Compound  Symmetry  System  Method  Remark  Result
H2O(a) → OH(a) + H(a) on the Ru(0001) surface with a preadsorbed fluorine density of 11.8 atoms/nm²  -  in-plane cell area 1.02 nm²  r2SCAN+rVV10//rev-vdW-DF2  not checked against measurements  energy of reaction with all species adsorbed separately 1.51 eV
HfZrO4  Pc  C on O's site next to Mg on Hf's site, polar orthorhombic phase, Hf and Zr in alternate (001) planes, charge -2, at a 3-fold site of O, C1 symmetry  HSE06 at r2SCAN's lattice  -  C-O bond distance at the defect site 1.494 angstrom
polar o-ZrO2 co-doped with cation-site Y (3.12%) and anion-site H (1.56%)  -  stress-free, single Zr31YO63H special quasirandom structure, collective polarization reversal through the nonpolar tetragonal intermediate  r2SCAN meta-GGA  not checked against measurements  ΔEsw (switching barrier) 39.0 meV per formula unit; energy difference between the reversed and initial states at fixed dopant positions 6.3 meV per formula unit; spontaneous polarization Ps (half the switched charge along c) 49.5 μC/cm2
O_i near the SiO2/Si(001) interface in model 2  -  0.1 Å into the Si from interface 1, bonded to 2 Si at charge 0, Fermi level at the VBM of Si, against O2 molecules  r2SCAN meta-GGA  one site in one model; not checked against measurements  defect formation energy E_f for q = 0 -4.00 eV
CO adsorbate on the CoAl(110) slab with mixed Al–Co termination and a pre-existing O adlayer of 6.6 atoms/nm²  -  in-plane cell area 0.91 nm²  RPBE//rev-vdW-DF2  the same calculation in rev-vdW-DF2 missed its lab check on clean surfaces; the program warned about an electronic state  energy of adsorption (negative = exothermic) -1.86 eV; weakening of adsorption relative to the clean surface (positive if weaker) 0.04 eV
amorphous In-Ga oxide (In:Ga = 3:1)  -  O atom (bonded to 3 In and 1 Ga; 3.84 Å from the defect) at interstitial H (charge -1; as H on metal; nearest metals In at 1.8 Å, Ga at 2.1 Å, In at 2.7 Å, In at 2.9 Å and In at 3.3 Å)  HSE06 on r2SCAN geometries  such values missed their lab check; a learned potential made the glass; usually not the lowest form at this charge  C_Q(¹⁷O) 4.63 MHz
HfO2/SiO2 bilayer on (001) silicon  -  O atom (bonded to 3 Hf at 2.01 to 2.21 Å; 0.3 Å from the defect's centre; 3.2 Å into the amorphous HfO2 from the SiO2/HfO2 interface nearest the channel's upper face) at an O vacancy (charge +2; 3.5 Å into the amorphous HfO2 from the SiO2/HfO2 interface nearest the channel's upper face) in a stack  HSE06 ΔSCF  atoms' shifts narrowly missed their lab check; one small model of the interface; atoms move off their sites; the defect has rebonded away from its first site; a final state kept from drawing electrons into an empty level  O 1s BE shift vs. the same atom without the defect 1.01 eV
OCFO adsorbed on Ir(100)  -  -  RPBE//rev-vdW-DF2  the same calculation in rev-vdW-DF2 missed its lab check  energy of formation from H2O(g), CH4(g), HF(g) and H2(g) 2.46 eV
hydroxyl-covered (0001) face of alpha-Al2O3 with 15.3 bridged OH groups/nm²  -  gain peak (mostly the O-H stretch of hydrogen-bonded OH bonded to two Al) in the infrared difference spectrum (after less before, reacting groups only, field normal to the surface, 20 cm-1 line width) of the step O-H* + O-HfCl3* → (O)2HfCl2* + HCl (earlier: HfCl4 binds at O-H and loses Cl as HCl), in-plane cell area of 1.4 nm²  r2SCAN+rVV10  not checked against measurements; the product may have lower forms  increase in infrared intensity per cell (equivalent single line of the same height) 88 km/mol
Cl-exchanged β-Si3N4(10-10) (initially 4.5 NH2 and 4.5 NH per nm², 4.5 NH2 per nm² replaced by Cl)  -  reaction NH2(surface) + 1/2 Cl2(g) → Cl(surface) + 1/2 N2(g) + H2(g), surface area of 1.32 nm² per cell  r2SCAN+rVV10  not checked against measurements  coverage-averaged reaction energy, 0 → this coverage -0.15 eV
alpha-cristobalite SiO2 (101) surface carrying 4.9 × 10¹⁴ single silanols/cm²  -  band of the antisymmetric Si-O stretch of O bonded to two Si (one mode per cell) at the reacting site before the step O-SiMe3* + MgCp2 → O-Mg(C5H5)* + Si(C5H5)Me3 (earlier: SiMe3(NMe2) binds at O-H and loses NMe2 as HNMe2), in-plane cell area of 1.6 nm²  r2SCAN+rVV10  such values missed their lab check in r2SCAN+rVV10  harmonic vibrational frequency 1085 cm^-1; harmonic frequency of the deuterated isotopologue (D replacing H) 1085 cm^-1
β-Ga2O3  C2/m  Be on Ga's site next to Mg on Ga's site, in its lowest form at each charge  HSE06 hybrid DFT  not checked against measurements  formation energy change ΔE_form of the defect in charge state 0 for a -1.5% hydrostatic change in cell volume -1 meV; formation energy change ΔE_form of the defect in charge state 0 for a +1.5% hydrostatic change in cell volume -11 meV; ΔE_form (-2% biaxial strain, (001) plane, q = 0) -21 meV; ΔE_form (+2% biaxial strain, (001) plane, q = 0) -87 meV; ΔEf (q = 0) at -1% strain under uniaxial stress along [100] -18 meV; ΔEf (q = 0) at +1% strain under uniaxial stress along [100] 9 meV
bare (001) face of silicon in its (2×1) phase  -  reaction Si3H8(g) → SiH(SiH3)2* + H* (dissociative adsorption) at facing atoms of two dimer rows (bare Si and bare Si), in-plane supercell area of 2.36 nm²  HSE06-D3(BJ)//r2SCAN+rVV10  its k-points omit Γ, so the gap may be too wide  calculated electronic gap of the thin slab model with its surface states prior to the reaction step 0.94 eV; slab HOMO energy vs. vacuum before reaction -5.50 eV; vacuum-aligned lowest empty level of the slab before the surface reaction -4.56 eV
amorphous In-Ga-Zn-O (In:Ga:Zn = 1:1:4)  -  O atom (bonded to 4 Zn; 3.89 Å from the defect) at an O vacancy (charge +2; the missing O was bonded to 1 Ga and 2 Zn; nearest metals Zn at 2.1 Å, Zn at 2.3 Å, Ga at 2.9 Å, Zn at 3.1 Å and Zn at 3.2 Å)  LAK on r2SCAN geometries  such values missed their lab check; a learned potential made the glass; the sign means little, as η is near 1  C_Q(¹⁷O) 2.14 MHz
gas-phase abstraction SiH(N(CH3)2)3 + CH3 → Si(N(CH3)2)3 + CH4  -  -  transition-state theory with Eckart tunneling on ωB97M-V//ωB97X-D3(BJ)  -  log10 P_rxn (per collision, T = 100 °C, high-pressure limit) -8.4; log10 P_rxn (per collision, T = 200 °C, high-pressure limit) -7.4; log10 P_rxn (per collision, T = 300 °C, high-pressure limit) -6.7; log10 P_rxn (per collision, T = 400 °C, high-pressure limit) -6.3
unpassivated clean GaAs(110) surface  -  reaction AsH3(g) → AsH2* + H* (dissociative adsorption; AsH2 goes to the Ga atom and H to the As atom) at two top atoms that face each other across a trough (bare Ga and bare As), A = 1.35 nm² per surface cell  r2SCAN+rVV10  -  transition-state Bader charge of the reacting Ga atom 0.72 e; transition-state Bader charge of the reacting H atom 0.03 e
amorphous In-Ga-Zn oxide (In:Ga:Zn = 1:1:2)  -  O atom (neighbours Ga at 1.86 Å (which has 4 O), Zn at 2.06 Å (4 O), In at 2.12 Å (6 O), In at 2.23 Å (6 O)), defect-free, quenched sample 5, 1 eV broadening, energy scale calibrated to ZnO's measured peak  r2SCAN with half a core hole  such values missed their lab check; a learned potential made the glass  photon energy at which the O K-edge absorption cross section first reaches 0.25 Mb 532.55 eV; spectral centroid Ec of the oxygen K-edge absorption in the range 528 to 548 eV 538.85 eV; O K-edge NEXAFS peak position (1st of 2) 535.0 eV; E_peak (O K-edge XAS, 2nd of 2 peaks) 537.9 eV
Cl_O in amorphous In-Ga-Zn-O (In:Ga:Zn = 5:1:6)  -  O site with nearest neighbors before doping at 1.94, 1.97, 2.03 Å (Zn) and 2.10 Å (In), EC − EF = 0, energies referred to ½Cl2 and ½O2  HSE06 hybrid DFT  a learned potential made the glass; not checked against measurements; one site in one model; includes a lasting rearrangement of the glass  E^f (q = +1) 1.19 eV
clean NiAl(110) surface  -  ordered monolayer of the amine C12H27N (R-NH2 → RNH2*, R = dodecyl), packing density 3.46 molecules/nm², 2 per supercell  rev-vdW-DF2  this kind of calculation missed its lab check; such tilts were far too large  average angle between the molecular tails and the surface normal 55 degrees
4H-SiC  -  Cl_C-N_C associate, 4H polytype, charge -1, spin 1/2, on the hexagonal site of C and the hexagonal site of C, about C1 symmetry, nucleus: Si with 3 C at 1.83 to 1.84 Å and 1 Cl at 2.43 Å, with the most spin  HSE06 hybrid DFT  the isotropic part lacks core polarization  smallest-magnitude principal value of the ²⁹Si hyperfine tensor -56.7 MHz; intermediate-magnitude principal value of the ²⁹Si hyperfine tensor -56.7 MHz; largest-magnitude principal value of the ²⁹Si hyperfine tensor -179 MHz
m-ZrO2  -  Al_Zr-Ta_Zr associate, charge 0, atom: Al with 6 O at 1.86 to 2.09 Å, part of the defect  r2SCAN ΔSCF  such values missed their lab check, which had only other elements  Al 2p BE shift referenced to the aluminum-on-zirconium defect with charge -1 0.14 eV; initial-state contribution to the Al 2p core-level shift relative to substitutional Al on the Zr site in charge state -1 0.13 eV; final-state component of the Al 2p CLS (vs. Al_Zr with q = -1) 0.01 eV
the reaction Ti(NH2)Cp2* → Ti(NH2)(Cp)* + (Cp)* on N/Ti-terminated TiN(100)  -  -  harmonic transition-state theory on rev-vdW-DF2  this method missed its lab check on barriers  log₁₀ of the forward rate constant kf (s⁻¹) at 200 °C 11.3; log₁₀ of the forward rate constant kf (s⁻¹) at 300 °C 11.7; log₁₀ of the forward rate constant kf (s⁻¹) at 400 °C 11.9; log10 of the reverse reaction rate per site in s⁻¹ at unit coverages and 300 °C 10.3
Ru_i in amorphous SrTiO3  -  defect charge 0, ensemble average over cells  r2SCAN meta-GGA  a learned potential made the glass  Bader net charge qB of Ru at the initial site of the migration path 0.46 e; total spin moment at the initial state (IS) of the hop 0.0 Bohr magnetons; nearest-neighbor distance of Ru in the initial state of migration 2.01 angstrom; network deformation energy of the glass in the initial configuration of the diffusion hop 2.46 eV
surface reaction SiHCl3* → SiHCl2* + Cl* on the silicon-terminated (111) face of C54-phase TiSi2 at an initial CH3 coverage of 8.8 per nm²  -  in-plane cell area 1.36 nm²  harmonic transition-state theory on rev-vdW-DF2  this method missed its lab check on clean surfaces' barriers; the surface itself rearranges; the layer rearranges into a higher form than its reference, and a lower one may exist; may include a further rebuilding of the surface; a lower path may have been missed; may be too fast, as any rise to the separated fragments isn't counted  log₁₀ of the forward rate constant kf (s⁻¹) at 200 °C -10.4; log₁₀ of the forward rate constant kf (s⁻¹) at 300 °C -6.5; log₁₀ of the forward rate constant kf (s⁻¹) at 400 °C -3.7; log10 of the reactive sticking probability at 300 °C, assuming no blocking by the layer -19.6